According to LDA, the (010) surface of Pb3S2Se in Immm (12.0 Å film) has an ionization energy of 4.7 eV.
At the HSE06 level, the (001) surface of indium diiodide in Pnna (11.0 Å film) shows an ionization energy of 6.7 eV.
According to r2SCAN+D3(BJ), the (010) surface of ZnCd3S3Se in Cm (10.2 Å film) has an ionization energy of 6.2 eV.
At the HSE06 level, the (100) surface of MgH2OCl2 in Pnma (4.4 Å film) shows an ionization energy of 8.2 eV.
According to rev-vdW-DF2, a 2D sheet of InSbGeTe4 in R3m (1 layer) (remark: doubtful) has an ionization energy of 5.0 eV.
According to HISS, a 2D sheet of InBiTe3 in P2_1/m (1 layer) has an ionization energy of 5.7 eV.
According to MS-B86bl, a 2D sheet of PtSnO4 has an ionization energy of 7.2 eV.
According to r²SCAN, the (100) surface of NaCsSb in I4/mmm (5.5 Å film) has an ionization energy of 1.5 eV.
According to SG4, the (110) surface of RuOsTe4 in P2/m (9.6 Å film) has an ionization energy of 4.4 eV.
According to PBEsol+D3(BJ), the (110) surface of ordered Mg0.5Zn0.5Te in I-42d (20.0 Å film) has an ionization energy of 5.5 eV.
According to PBEsol, the (010) surface of ZnHgBeTe3 in Imm2 (8.5 Å film) has an ionization energy of 4.9 eV.
According to PBEsol, the (010) surface of BiCaO2Cl in P2_1/m (10.2 Å film) has an ionization energy of 5.5 eV.
According to r2SCAN+rVV10, the (010) surface of KMnF4 in P21/c (11.5 Å film) has an ionization energy of 5.6 eV.
At the r²SCAN level, the (100) surface of RbICl in P-1 (4.6 Å film) shows an ionization energy of 5.7 eV.
At the rev-vdW-DF2 level, a sheet of ZrP2O6F2 in P-3m1 (2 layers) shows an ionization energy of 8.2 eV.
According to vdW-DF-cx, a sheet of CdCl2 in R-3m (5 layers) has an ionization energy of 8.0 eV.